Compound	Symmetry	Method	Largest atomic moment [μB]	Magnetisation [T]	Lead of parallel spins over the best other order [meV per magnetic atom]
WCeBa2O6	R-3	r2SCAN+U	0.94	0.15	4